Within r2SCAN, interstitial Pd at the 30° Shockley partial in Si (Fd-3m) (Burgers vector 1/6⟨112⟩, line along ⟨110⟩, glide plane (111), core structure: glide set, with its core atoms paired along the line, one defect per 15.4 Å of line) is found to have a nearest-neighbour distance of Pd in the bulk, charge state 0 of 2.46 Å, a Löwdin atomic charge on Pd in the bulk (q = 0) of 0.43 e and a V_rel in bulk (charge state 0) of 7.8 Å³.